Formula & Space group & Case & Functional & Remark & Result \\
\hline
c-BN & - & O$_{\mathrm{N}}$ center, best-case growth conditions for incorporation, μ_O = -4.1 eV and μ_N = -2.44 eV with the elemental standard states as zero & r²SCAN with HSE06 band edges & not checked against measurements & defect formation energy at the valence band maximum (q = +1) -1.48 eV; defect formation energy at the valence band maximum (q = -1) 9.57 eV; energy of defect formation with the Fermi level at the gap centre 1.42 eV \\
4H-SiC & P63mc & Ru on C's site, on the 2a site with 4 Si neighbours at a mean 1.89 Å, with the pure elements as reservoirs & HSE06 hybrid DFT & a hybrid suits this metal reservoir poorly; not checked against measurements & defect formation energy at the valence band maximum (q = -2) 10.61 eV \\
α-Si$_3$N$_4$ & - & In$_{\mathrm{Si}}$ center, Wyckoff 6c, CN = 4 (N), d$_{avg}$ = 1.74 Å, growth conditions minimizing the formation energy, with μ_In − μ_In(element) = 0 eV and μ_Si − μ_Si(element) = -1.6 eV & r²SCAN with HSE06 band edges & not converged with the cell's size; an unsure finite-size correction; not checked against measurements & defect formation energy at the valence band maximum (q = -3) 16.84 eV; defect formation energy at the valence band maximum (q = -4) 23.77 eV \\
cubic TiSrO$_3$ & #221 & Si$_{\mathrm{Sr}}$ center, best-case growth conditions for incorporation, μ_Si = -0.46 eV and μ_Sr = -2.73 eV with the elemental standard states as zero & r²SCAN with HSE06 band edges & the perfect host is probably unstable at 0 K; not checked against measurements & defect formation energy at the valence band maximum (q = +2) -3.47 eV; defect formation energy at the valence band maximum (q = 0) 2.90 eV; energy of defect formation with the Fermi level at the gap centre -0.14 eV \\
ferroelectric LiTaO3 & R3c & Hf on Ta's site, in the growth that favours it most, with chemical potentials relative to the elements of -9.21 eV for Hf and -8.51 eV for Ta & r²SCAN with HSE06 band edges + a polaron self-interaction correction & not checked against measurements & defect formation energy at the valence band maximum (q = 0) 1.98 eV \\
α-quartz SiO$_2$ & #154 & P$_{\mathrm{O}}$ center, best-case growth conditions for incorporation, μ_P = -0.11 eV and μ_O = -4.41 eV with the elemental standard states as zero & r²SCAN with HSE06 band edges & not converged with the cell's size; an unsure finite-size correction; not checked against measurements & defect formation energy at the valence band maximum (q = +4) -2.85 eV; defect formation energy at the valence band maximum (q = +3) -2.51 eV; defect formation energy at the valence band maximum (q = +2) -1.55 eV \\
CuAu-ordered Ga$_{0.5}$Al$_{0.5}$As & #115 & Au$_{\mathrm{Ga}}$ center, ordered alloy, at the chemical-potential limit that minimizes the defect formation energy, μ_Au = 0 eV and μ_Ga = -0.83 eV referenced to the elements & r²SCAN with HSE06 band edges & not checked against measurements & defect formation energy at the valence band maximum (q = 0) 1.73 eV; defect formation energy at the valence band maximum (q = -1) 2.34 eV; defect formation energy at the valence band maximum (q = -2) 3.39 eV; energy of defect formation with the Fermi level at the gap centre 1.42 eV \\
cuprite (Cu$_2$O) & - & Ru$_{\mathrm{i}}$ center, optimal growth conditions for doping, Ru at -0.45 eV on a chemical-potential scale where the pure element is 0 & r²SCAN with HSE06 band edges & a lower state may be missing; the defect may not keep this charge in a larger cell; not checked against measurements & defect formation energy at the valence band maximum (q = -2) 8.06 eV; defect formation energy at the valence band maximum (q = -3) 10.72 eV \\